Simulation summary

Task: estimate the HSE06 hybrid DFT result for ClSeY (Pmmn).
Answer: calculated direct band gap 3.25 eV and bandgap calculated with spin–orbit coupling (SOC) 3.10 eV

Q: What does r2SCAN meta-GGA give for TiS (I41md)?
A: The ⟨V_Bader⟩(Ti) is 10.6 Å3 and the ⟨V_Bader⟩(S) is 19.0 Å3.

Q: What does r2SCAN meta-GGA give for La8Mg2In (C2/m)?
A: The volume-specific absorption cross-section σ_abs/V of a small sphere in H₂O (400–700 nm) is 17 μm²/μm³ and the volume-specific absorption cross-section σ_abs/V of a small sphere in H₂O (700–1350 nm) is 4.1 μm²/μm³.

Task: estimate the r2SCAN+U result for As2FeO4 (P4_2/mbc).
Answer: effective mass of conduction electrons within the a–b plane 1.2 m_0 and effective electron mass in the c direction 0.86 m_0

Task: estimate the r2SCAN meta-GGA result for CaPtSiZn2 (Imm2).
Answer: DOS(E_F) (with SOC) 0.42 per eV per atom and cohesion energy calculated with SO coupling 3.55 eV atom⁻¹

Q: What does r2SCAN+rVV10 give for P2S3Se3Sn (R3)?
A: The mean Bader effective charge Q_B of Sn is 1.48 e, the mean Bader effective charge Q_B of P is 0.83 e, the mean Bader effective charge Q_B of Se is -0.35 e and the mean Bader effective charge Q_B of S is -0.70 e.

Q: What does r2SCAN meta-GGA give for cubic FOY (F-43m)?
A: The B_0 is 156 GPa.

Q: What does r2SCAN+rVV10 give for Cs2CeBi2S6 (C2/m)?
A: The electron density-of-states effective mass is 33 m_0, the conduction-band effective DOS at 300 K is 4.6e+21 per cm³, the spacing of the two lowest CBs is 0.13 eV, the hole effective mass m_p* is 1.2 m_0, the density of states effective mass of holes is 1.3 m_0 and the effective density of states for holes at T = 300 K is 3.9e+19 per cm³.

Task: estimate the r2SCAN+rVV10 result for C8H4Cu3IN8 (C2/m).
Answer: C–H nearest-neighbor distance 1.08 angstrom, NN N–N separation 1.30 angstrom, C–N nearest-neighbor distance 1.34 angstrom, NN C–C separation 1.39 angstrom, Cu–N nearest-neighbor distance 1.87 angstrom and Cu–I nearest-neighbor distance 2.69 angstrom

Q: What does r2SCAN meta-GGA give for CuHf2P (P2_1/m)?
A: The shear modulus G is 102 GPa, the E-modulus is 254 GPa, the Poisson's ratio is 0.25, the density is 11.4 g/cm3, the bulk modulus (K) is 165 GPa and the A^U is 0.31.

Q: What does r2SCAN+rVV10 give for Br2I4Rb2Tc (C2/m)?
A: The abs(m_spin) on Tc (SOC) is 2.21 μ_B.

Task: estimate the r2SCAN meta-GGA result for K2Mg2O3 (P2_1/c).
Answer: V_zz at the K nucleus 4.72 ×10²¹ V/m², η_Q(K) 0.71, modulus of the potassium nuclear quadrupole coupling e²Qq/h 6.88 MHz, highest K NQR frequency 3.72 MHz, V_zz at the Mg nucleus 1.58 ×10²¹ V/m² and η_Q(Mg) 0.23